Simulation summary

Calculations on Sb_Te (site 4 of 6) in Mg₂Cd₅HgTe₈ (Cm, no. 8) (6.25% Sb doping) with MGGAC (remark: doubtful: the moment doesn't fit the electron count, so bands are partly filled on this k-mesh) yield a total magnetic moment per cell of 0.819 μ_B and a maximum spin magnetic moment on a single atom of 0.197 μ_B. Calculations on V_Ge× (site 7 of 11) in ordered Sn₀.₀₆₂₅Ge₀.₆₈₇₅Si₀.₂₅ (P1, no. 1) (supercell size: 32 atoms, reference: pure elements) with vdW-DF-cx (remark: doubtful: it includes the strain energy of another functional's geometry) yield a formation energy E_f of 2.3 eV. Calculations on ZrNbTiGe₂ (Cmmm, no. 65) with MS1 yield an electronic DOS in a window of about ±0.4 eV centered on the Fermi energy of 0.613 states/eV per atom. With PBEsol+SOC, we obtain for Au₆In (R3̄, no. 148) an electronic DOS in a window of about ±0.4 eV centered on the Fermi energy of 0.315 states/eV per atom. Calculations on Hg₂Mg₅CdTe₈ (Pm, no. 6) with r2SCAN yield an average volume per atom of 34 Å3/atom. With r2SCAN, we obtain for Cs₂GeSb₂ (C2/c, no. 15) a unit-cell parameter a of 10.81 angstrom, a unit-cell edge length b of 15.44 angstrom and a c of 7.214 angstrom. Calculations on V_Zr× in Zr₂Nb₂Pd (I4/mmm, no. 139) (supercell size: 25 atoms, reference: pure elements) with rSCAN (remark: doubtful: it includes the strain energy of another functional's geometry) yield a formation energy E_f of 3.0 eV. With r2SCAN, we obtain for Ti₂CuAl (Pmmm, no. 47) an electronic DOS in a window of about ±0.4 eV centered on the Fermi energy of 0.838 states/eV per atom.